Calculated properties

LDA predicts that the vacancy-ordered double perovskite Rb$_2$SnBr$_6$ (111) surface (t$_{film}$ = 19.1 Å) has a surface energy σ of 0.16 J/m^2.
PET-MAD-S 1.6 (machine-learned potential) predicts that the (11-20) surface of CaCdZnSb2 in P3m1 (4.5 Å film) has a surface energy σ of 0.52 J/m^2.
PET-OMat-S (machine-learned potential) gives the N-phase NaNbO$_3$ (11$\bar{2}$0) surface (t$_{film}$ = 8.2 Å) a surface energy σ of 0.82 J/m^2.
SevenNet-l3i5 (machine-learned potential) gives the (001) surface of PbSO3 in Pnma (6.8 Å film) a surface energy σ of 0.18 J/m^2.
PBE predicts that the Mo1 Nb2 W2 (100) surface in C2/m, #12 (t$_{film}$ = 19.4 Å) (remark: doubtful: it includes the strain energy of another functional's geometry) has a surface energy σ of 2.83 J/m^2.
SevenNet-0 (machine-learned potential) gives the (100) surface of ZrGeO4 in I-4m2 (7.7 Å film) a surface energy σ of 0.64 J/m^2.
PBE gives the (001) surface of Mn in P4132 (7.4 Å film) (remark: doubtful: it includes the strain energy of another functional's geometry) a surface energy σ of 3.20 J/m^2.
r2SCAN predicts that the antifluorite Ca$_2$Si (111) surface (t$_{film}$ = 16.6 Å) has a surface energy σ of 0.55 J/m^2.